Relaxed structures from a DFT study of the etch step (*O)SiF3 + HF(g) + NH3(g) → *OH + NH3(g) + SiF4(g) (HF breaking the last Si-O back bond, with NH3 as the proton's relay; once the site has reacted with 1 HF) on α-quartz SiO2(0001) with 9.7 F per nm²

They can include metastable forms, forms that only their symmetry keeps from distorting, and reference structures, such as a clean host or a free molecule. Many lattices were held, and may come from another functional. Learned potentials proposed many of the starting structures, and made any amorphous part.

A slab (12 F, 16 H, 70 O and 34 Si atoms), relaxed in r2SCAN+rVV10 with the first 56 atoms held:
132
Lattice="12.8783 0 0 -6.4392 11.153 0 0 0 27.5" pbc="T T F"
O 4.898 0.035 6
H 0.004 0.703 6.009
O 0.299 1.628 6
H 8.283 2.296 6.009
O 8.578 3.221 6
H 3.683 3.89 6.009
O 3.978 4.815 6
H -0.916 5.483 6.009
O -0.621 6.408 6
H 7.363 7.076 6.009
O 7.658 8.001 6
H 2.764 8.669 6.009
O 3.058 9.595 6
H -1.836 10.263 6.009
H 6.634 0.006 6.192
H 2.035 1.599 6.192
H 10.314 3.192 6.192
H 5.714 4.786 6.192
H 1.115 6.379 6.192
H -3.484 7.972 6.192
H 4.794 9.565 6.192
O 7.541 0.274 6.441
O 2.942 1.867 6.441
O -1.658 3.46 6.441
O 6.621 5.053 6.441
O 2.022 6.647 6.441
O -2.578 8.24 6.441
O 5.701 9.833 6.441
Si 4.106 0.968 7.098
Si -0.493 2.562 7.098
Si 7.786 4.155 7.098
Si 3.187 5.748 7.098
Si -1.413 7.341 7.098
Si 6.866 8.935 7.098
Si 2.267 10.528 7.098
O 9.677 0.513 7.697
O 5.077 2.107 7.697
O 0.478 3.7 7.697
O 8.757 5.293 7.697
O 4.157 6.887 7.697
O -0.442 8.48 7.697
O -5.042 10.073 7.697
O -0.869 1.538 8.291
O 7.41 3.131 8.291
O 2.81 4.724 8.291
O -1.789 6.317 8.291
O 6.49 7.911 8.291
O 1.891 9.504 8.291
O -2.709 11.097 8.291
Si 10.744 0.739 8.89
Si 6.144 2.333 8.89
Si 1.545 3.926 8.89
Si -3.054 5.519 8.89
Si 5.225 7.113 8.89
Si 0.625 8.706 8.89
Si -3.974 10.299 8.89
O 6.656 0.921 9.48
O 2.038 2.523 9.521
O 10.323 4.111 9.494
O 5.726 5.702 9.491
O 1.129 7.299 9.492
O -3.469 8.893 9.495
O 4.792 10.474 9.481
O 10.054 1.577 10.09
O 5.446 3.166 10.087
O 0.849 4.77 10.084
O 9.121 6.364 10.083
O 4.501 7.94 10.073
O -0.078 9.542 10.084
O -4.69 11.14 10.067
Si 1.692 1.465 10.702
Si 9.999 3.072 10.69
Si 5.395 4.664 10.685
Si 0.81 6.262 10.689
Si -3.821 7.861 10.692
Si 4.446 9.436 10.673
Si -0.133 11.042 10.673
O 4.837 0.175 11.265
O 0.219 1.743 11.295
O 8.525 3.325 11.295
O 3.93 4.928 11.303
O -0.659 6.527 11.304
O 7.602 8.153 11.311
O 2.964 9.712 11.258
O 7.37 0.077 11.879
O 2.765 1.625 11.905
O -1.801 3.28 11.879
O 6.484 4.851 11.866
O 1.896 6.461 11.872
O -2.729 8.036 11.878
O 5.496 9.615 11.873
Si 4.101 0.95 12.482
Si -0.494 2.559 12.495
Si 7.792 4.142 12.481
Si 3.21 5.757 12.492
Si -1.41 7.34 12.477
Si 6.869 9.018 12.485
Si 2.261 10.529 12.461
O -5.187 10.29 12.988
O 9.678 0.508 13.061
O 5.058 2.115 13.077
O 0.504 3.681 13.092
O 8.774 5.269 13.089
O 4.202 6.883 13.086
O -0.448 8.487 13.095
H -4.319 10.298 13.424
O -0.9 1.576 13.706
O 7.407 3.125 13.678
O 2.818 4.752 13.693
O -1.789 6.345 13.692
O 6.523 7.986 13.688
O 1.895 9.518 13.671
O -2.72 11.043 13.663
Si 10.773 0.669 14.234
Si 6.167 2.281 14.23
Si 1.616 3.849 14.245
Si -3.002 5.456 14.244
Si 5.334 7.064 14.223
Si 0.693 8.627 14.226
H -2.008 10.645 14.175
F 5.926 5.656 14.618
F 6.663 0.846 14.668
F 2.191 2.452 14.682
F 10.437 4.064 14.711
F 1.242 7.221 14.66
F 4.882 10.414 14.67
F 10.101 1.309 15.495
F 5.545 2.949 15.5
F 0.967 4.497 15.514
F 9.228 6.156 15.486
F 4.68 7.66 15.515
F 0.034 9.289 15.489

A slab (12 F, 16 H, 70 O and 34 Si atoms), relaxed in r2SCAN+rVV10 with the first 56 atoms held:
132
Lattice="12.8783 0 0 -6.4392 11.153 0 0 0 27.5" pbc="T T F"
O 4.898 0.035 6
H 0.004 0.703 6.009
O 0.299 1.628 6
H 8.283 2.296 6.009
O 8.578 3.221 6
H 3.683 3.89 6.009
O 3.978 4.815 6
H -0.916 5.483 6.009
O -0.621 6.408 6
H 7.363 7.076 6.009
O 7.658 8.001 6
H 2.764 8.669 6.009
O 3.058 9.595 6
H -1.836 10.263 6.009
H 6.634 0.006 6.192
H 2.035 1.599 6.192
H 10.314 3.192 6.192
H 5.714 4.786 6.192
H 1.115 6.379 6.192
H -3.484 7.972 6.192
H 4.794 9.565 6.192
O 7.541 0.274 6.441
O 2.942 1.867 6.441
O -1.658 3.46 6.441
O 6.621 5.053 6.441
O 2.022 6.647 6.441
O -2.578 8.24 6.441
O 5.701 9.833 6.441
Si 4.106 0.968 7.098
Si -0.493 2.562 7.098
Si 7.786 4.155 7.098
Si 3.187 5.748 7.098
Si -1.413 7.341 7.098
Si 6.866 8.935 7.098
Si 2.267 10.528 7.098
O 9.677 0.513 7.697
O 5.077 2.107 7.697
O 0.478 3.7 7.697
O 8.757 5.293 7.697
O 4.157 6.887 7.697
O -0.442 8.48 7.697
O -5.042 10.073 7.697
O -0.869 1.538 8.291
O 7.41 3.131 8.291
O 2.81 4.724 8.291
O -1.789 6.317 8.291
O 6.49 7.911 8.291
O 1.891 9.504 8.291
O -2.709 11.097 8.291
Si 10.744 0.739 8.89
Si 6.144 2.333 8.89
Si 1.545 3.926 8.89
Si -3.054 5.519 8.89
Si 5.225 7.113 8.89
Si 0.625 8.706 8.89
Si -3.974 10.299 8.89
O 6.627 0.918 9.496
O 2.036 2.516 9.496
O 10.328 4.112 9.493
O 5.728 5.701 9.484
O 1.13 7.297 9.49
O -3.47 8.89 9.491
O 4.793 10.475 9.483
O 10.056 1.579 10.091
O 5.448 3.169 10.087
O 0.851 4.765 10.088
O 9.125 6.361 10.086
O 4.506 7.94 10.076
O -0.079 9.537 10.087
O -4.673 11.14 10.079
Si 1.714 1.474 10.694
Si 10.009 3.075 10.692
Si 5.4 4.667 10.682
Si 0.806 6.26 10.687
Si -3.812 7.858 10.69
Si 4.45 9.436 10.676
Si -0.139 11.03 10.69
O 4.833 0.126 11.316
O 0.247 1.742 11.308
O 8.539 3.337 11.303
O 3.936 4.936 11.3
O -0.664 6.524 11.297
O 7.606 8.14 11.305
O 2.971 9.709 11.266
O 7.382 0.079 11.874
O 2.815 1.682 11.864
O -1.784 3.276 11.877
O 6.491 4.86 11.859
O 1.892 6.452 11.872
O -2.721 8.044 11.875
O 5.507 9.617 11.873
Si 4.115 0.969 12.491
Si -0.482 2.553 12.499
Si 7.802 4.164 12.479
Si 3.21 5.758 12.489
Si -1.398 7.349 12.476
Si 6.874 9.001 12.478
Si 2.265 10.527 12.468
O -5.157 10.256 12.994
O 9.684 0.511 13.061
O 5.088 2.115 13.095
O 0.513 3.67 13.113
O 8.777 5.301 13.079
O 4.19 6.89 13.091
O -0.417 8.478 13.083
H -4.232 10.227 13.291
O -0.892 1.569 13.709
O 7.423 3.16 13.687
O 2.834 4.741 13.689
O -1.779 6.352 13.69
O 6.52 7.972 13.681
O 1.906 9.521 13.68
O -2.693 11.06 13.68
Si 10.776 0.666 14.236
Si 6.22 2.264 14.233
Si 1.647 3.826 14.242
Si -3.01 5.493 14.245
Si 5.328 7.058 14.222
Si 0.704 8.621 14.231
H 3.464 0.301 14.515
F 6.778 0.851 14.646
F 2.244 2.415 14.641
F 5.909 5.643 14.61
F 1.268 7.207 14.635
F 10.402 4.101 14.744
F 4.887 10.412 14.672
F 10.112 1.31 15.499
F 5.578 2.884 15.52
F 1.029 4.425 15.548
F 9.214 6.227 15.466
F 4.692 7.657 15.522
F 0.075 9.246 15.521

A slab (16 F, 19 H, 1 N, 70 O and 35 Si atoms), relaxed in r2SCAN+rVV10 with the first 56 atoms held:
141
Lattice="12.8783 0 0 -6.4392 11.153 0 0 0 27.5" pbc="T T F"
O 4.898 0.035 6
H 0.004 0.703 6.009
O 0.299 1.628 6
H 8.283 2.296 6.009
O 8.578 3.221 6
H 3.683 3.89 6.009
O 3.978 4.815 6
H -0.916 5.483 6.009
O -0.621 6.408 6
H 7.363 7.076 6.009
O 7.658 8.001 6
H 2.764 8.669 6.009
O 3.058 9.595 6
H -1.836 10.263 6.009
H 6.634 0.006 6.192
H 2.035 1.599 6.192
H 10.314 3.192 6.192
H 5.714 4.786 6.192
H 1.115 6.379 6.192
H -3.484 7.972 6.192
H 4.794 9.565 6.192
O 7.541 0.274 6.441
O 2.942 1.867 6.441
O -1.658 3.46 6.441
O 6.621 5.053 6.441
O 2.022 6.647 6.441
O -2.578 8.24 6.441
O 5.701 9.833 6.441
Si 4.106 0.968 7.098
Si -0.493 2.562 7.098
Si 7.786 4.155 7.098
Si 3.187 5.748 7.098
Si -1.413 7.341 7.098
Si 6.866 8.935 7.098
Si 2.267 10.528 7.098
O 9.677 0.513 7.697
O 5.077 2.107 7.697
O 0.478 3.7 7.697
O 8.757 5.293 7.697
O 4.157 6.887 7.697
O -0.442 8.48 7.697
O -5.042 10.073 7.697
O -0.869 1.538 8.291
O 7.41 3.131 8.291
O 2.81 4.724 8.291
O -1.789 6.317 8.291
O 6.49 7.911 8.291
O 1.891 9.504 8.291
O -2.709 11.097 8.291
Si 10.744 0.739 8.89
Si 6.144 2.333 8.89
Si 1.545 3.926 8.89
Si -3.054 5.519 8.89
Si 5.225 7.113 8.89
Si 0.625 8.706 8.89
Si -3.974 10.299 8.89
O 6.622 0.92 9.502
O 2.059 2.534 9.527
O 10.336 4.112 9.488
O 5.732 5.707 9.491
O 1.127 7.296 9.487
O -3.471 8.889 9.489
O 4.784 10.47 9.481
O 1.762 0.001 10.063
O 10.061 1.578 10.094
O 5.449 3.177 10.083
O 0.846 4.772 10.085
O 9.116 6.357 10.081
O 4.47 7.928 10.06
O -0.073 9.542 10.088
Si 1.75 1.474 10.72
Si 10.011 3.076 10.685
Si 5.4 4.668 10.682
Si 0.799 6.266 10.686
Si -3.82 7.856 10.682
Si 4.399 9.423 10.651
Si -0.156 11.036 10.7
O 2.924 9.704 11.235
O 4.827 0.123 11.331
O 0.268 1.765 11.309
O 8.536 3.343 11.281
O 3.938 4.942 11.307
O -0.666 6.532 11.307
O 7.573 8.133 11.258
O 7.379 0.095 11.88
O 2.822 1.641 11.916
O -1.79 3.279 11.878
O 6.488 4.873 11.862
O 1.896 6.471 11.864
O -2.744 8.022 11.878
O 5.434 9.558 11.873
Si 6.856 9.021 12.408
Si -0.467 2.58 12.486
Si 7.8 4.158 12.465
Si 3.205 5.767 12.482
Si -1.409 7.364 12.481
Si 2.254 10.528 12.457
Si 4.112 0.901 12.576
O -5.107 10.26 12.798
O 9.724 0.476 13.042
O 5.12 2.076 13.107
O 0.501 3.716 13.109
O 8.782 5.304 13.054
O 4.207 6.901 13.083
O -0.412 8.487 13.072
O -0.868 1.583 13.697
O 7.437 3.167 13.676
O 2.824 4.787 13.705
O -1.771 6.351 13.696
O 6.556 8.034 13.69
O 1.915 9.52 13.674
H -5.011 10.61 13.698
O -2.648 11.066 13.763
Si 10.806 0.67 14.213
Si 6.246 2.244 14.239
Si -3.009 5.493 14.216
Si 5.352 7.089 14.181
Si 0.697 8.638 14.224
Si 1.619 3.884 14.255
F 6.902 0.87 14.645
F 5.979 5.713 14.629
F 1.262 7.228 14.647
F 2.195 2.49 14.697
F 4.97 10.435 14.676
F 10.383 4.114 14.766
F -2.751 8.97 14.886
Si -2.946 10.518 15.331
F -4.545 10.904 15.267
F 9.165 6.22 15.435
F 10.135 1.291 15.485
F 5.662 2.927 15.524
F 0.98 4.534 15.529
F 4.775 7.709 15.514
H 7.791 8.086 15.532
F 0.079 9.278 15.513
F 4.549 0.367 15.986
N 7.634 8.342 16.511
H 6.742 8.829 16.577
H -4.436 8.979 16.806
F -3.267 9.923 16.925
H 7.614 7.488 17.064

A slab (15 F, 15 H, 70 O and 35 Si atoms), relaxed in r2SCAN+rVV10 with the first 56 atoms held:
135
Lattice="12.8783 0 0 -6.4392 11.153 0 0 0 27.5" pbc="T T F"
O 4.898 0.035 6
H 0.004 0.703 6.009
O 0.299 1.628 6
H 8.283 2.296 6.009
O 8.578 3.221 6
H 3.683 3.89 6.009
O 3.978 4.815 6
H -0.916 5.483 6.009
O -0.621 6.408 6
H 7.363 7.076 6.009
O 7.658 8.001 6
H 2.764 8.669 6.009
O 3.058 9.595 6
H -1.836 10.263 6.009
H 6.634 0.006 6.192
H 2.035 1.599 6.192
H 10.314 3.192 6.192
H 5.714 4.786 6.192
H 1.115 6.379 6.192
H -3.484 7.972 6.192
H 4.794 9.565 6.192
O 7.541 0.274 6.441
O 2.942 1.867 6.441
O -1.658 3.46 6.441
O 6.621 5.053 6.441
O 2.022 6.647 6.441
O -2.578 8.24 6.441
O 5.701 9.833 6.441
Si 4.106 0.968 7.098
Si -0.493 2.562 7.098
Si 7.786 4.155 7.098
Si 3.187 5.748 7.098
Si -1.413 7.341 7.098
Si 6.866 8.935 7.098
Si 2.267 10.528 7.098
O 9.677 0.513 7.697
O 5.077 2.107 7.697
O 0.478 3.7 7.697
O 8.757 5.293 7.697
O 4.157 6.887 7.697
O -0.442 8.48 7.697
O -5.042 10.073 7.697
O -0.869 1.538 8.291
O 7.41 3.131 8.291
O 2.81 4.724 8.291
O -1.789 6.317 8.291
O 6.49 7.911 8.291
O 1.891 9.504 8.291
O -2.709 11.097 8.291
Si 10.744 0.739 8.89
Si 6.144 2.333 8.89
Si 1.545 3.926 8.89
Si -3.054 5.519 8.89
Si 5.225 7.113 8.89
Si 0.625 8.706 8.89
Si -3.974 10.299 8.89
O 6.636 0.92 9.494
O 2.049 2.524 9.513
O 10.322 4.11 9.494
O 5.73 5.706 9.491
O 1.126 7.297 9.492
O -3.463 8.894 9.491
O 4.794 10.475 9.483
O 10.051 1.576 10.09
O 5.45 3.173 10.084
O 0.847 4.765 10.085
O 9.122 6.367 10.083
O 4.489 7.936 10.067
O -0.078 9.539 10.086
O -4.679 11.141 10.075
Si 1.72 1.471 10.701
Si 9.997 3.072 10.69
Si 5.402 4.667 10.686
Si 0.804 6.259 10.688
Si -3.799 7.865 10.693
Si 4.428 9.431 10.663
Si -0.142 11.034 10.686
O 2.949 9.715 11.243
O 4.827 0.14 11.297
O 0.248 1.748 11.303
O 8.53 3.333 11.305
O 3.936 4.93 11.301
O -0.662 6.518 11.307
O 7.618 8.174 11.302
O 7.372 0.08 11.881
O 2.793 1.645 11.901
O -1.795 3.27 11.873
O 6.492 4.869 11.863
O 1.893 6.451 11.869
O -2.711 8.036 11.876
O 5.473 9.589 11.873
Si 4.134 0.981 12.493
Si -0.483 2.566 12.488
Si 7.804 4.171 12.484
Si 3.207 5.751 12.488
Si -1.397 7.342 12.489
Si 6.846 8.983 12.472
Si 2.258 10.525 12.46
O 5.119 2.157 13.017
O -5.106 10.198 12.991
O 9.692 0.499 13.053
O 0.496 3.69 13.106
O 8.79 5.305 13.073
O 4.187 6.88 13.092
O -0.409 8.472 13.088
O 3.878 0.011 13.749
O -0.869 1.551 13.688
O 7.428 3.181 13.703
O 2.825 4.739 13.688
O -1.768 6.34 13.7
O 6.502 7.972 13.689
O 1.919 9.512 13.671
H -5.415 10.658 13.781
Si 10.785 0.666 14.222
Si 6.2 2.289 14.209
Si 1.624 3.844 14.246
Si -2.985 5.45 14.237
Si 5.309 7.059 14.236
Si 0.719 8.613 14.228
F 6.748 0.871 14.623
F 5.895 5.655 14.649
F 1.283 7.203 14.64
F 2.194 2.431 14.656
F 10.448 4.036 14.651
F 4.938 10.422 14.652
F -2.858 8.935 15.016
Si -2.973 10.496 15.129
F 10.129 1.299 15.491
F 5.522 2.908 15.476
F 0.999 4.47 15.535
F 9.249 6.089 15.512
F 4.658 7.681 15.516
F 0.095 9.256 15.512
F -4.457 10.843 15.529
F -2.059 11.008 16.286
